Calculated properties

Crystal; Symmetry; System; Functional; Density of states N(E) averaged over approximately EF ± 0.4 eV [states/eV per atom]
CGeSi4; P3m1, trigonal; at a (0001) biaxial strain of -2%, indices referred to the ordered structure's axes; GFN1-xTB (tight binding); 0.227
Ru2O3 (ruthenium sesquioxide); C2/c, monoclinic; F(O) (site 2 of 2), 16.7% F-doped; r2SCAN meta-GGA; 0.462
Sb4Sr3Zn4; C2/m, monoclinic; -; DFT (PBEsol); 0.361
CNTiV; P4/mmm, tetragonal; -; DFT (PBEsol); 0.502